Computed values

Compound & Symmetry & Case & Method & Remark & Result \\
\hline
monoclinic Ca2CuIn & Cm, no. 8 & - & r2SCAN & - & mean atomic volume 25.9 Å³ per atom \\
orthorhombic Rb7Li5Cd3Mn2Fe2Se14 & F222, no. 22 & - & HSE06 & - & calculated smallest direct gap 2.32 eV \\
orthorhombic HoMnB4 & Pbam, no. 55 & double counting: fixed, kelvin: 600 & PBEsol+DMFT at 600 K with a fixed double counting, paramagnetic & 4f levels left out; 4f moments left out & band gap of the paramagnetic state from DMFT 0.0 eV; DMFT mass enhancement 2.10; Sommerfeld parameter γ per f.u. in dynamical mean-field theory (DMFT) 17.5 mJ/(mol K²); long-time local moment from DMFT 0.90 Bohr magnetons; equal-time local moment from DMFT 2.07 Bohr magnetons \\
orthorhombic La2ZrO5 & Pmmn, no. 59 & - & r2SCAN & - & magnetic moment per atom 0.00 μ_B/atom \\
La2Mg3Ge3 & P-6m2 & no spin & r2SCAN & - & ρ_calc 4.59 g/cm3; cohesive energy Ec 3.69 eV per atom; density of states at the Fermi level 0.058 per eV per atom \\
VBSeS3 & C2/m & compare: mixture & BEEF-vdW against the same mixture relaxed again & relaxed again to a volume 10% larger than its try's & E(compound) − E(competing-phase mixture) in BEEF-vdW 21 meV per atom \\
orthorhombic CuBeO2 & Pna2_1, no. 33 & - & r²SCAN+U & - & mean atomic volume 8.8 Å³ per atom \\
Ag3GaI4 & P1 & - & r²SCAN+rVV10 & - & magnetic moment per atom 0.00 μ_B/atom \\
rhombohedral Ti3Sb2S8 & R-3m, no. 166 & (0001) surface & r²SCAN+rVV10 & - & work function 3.75 eV \\
La2FeNiSi2 & P-4m2 & - & r2SCAN & - & mean atomic volume 20.3 Å³ per atom \\
monoclinic Ti2TaC & P2_1/m, no. 11 & - & r2SCAN & - & mean atomic volume 14.4 Å³ per atom \\
monoclinic RePdP2 & C2/m, no. 12 & - & r²SCAN+rVV10 & - & mean atomic volume 15.6 Å³ per atom \\
Ba3Sn3Bi4 & P21/m & - & r2SCAN & - & mean atomic volume 38.2 Å³ per atom \\
monoclinic Fe3AsO6 & Cm, no. 8 & - & r²SCAN+U & - & bulk modulus 52 GPa \\
monoclinic CaCdSe2 & P2/m, no. 10 & - & r2SCAN & - & magnetic moment per atom 0.00 μ_B/atom \\
orthorhombic MgBeS2 & Pmn2_1, no. 31 & - & r²SCAN+rVV10 & - & ρ_calc 2.49 g/cm3; energy relative to competing phases 38 meV per atom; cohesive energy Ec 4.39 eV per atom \\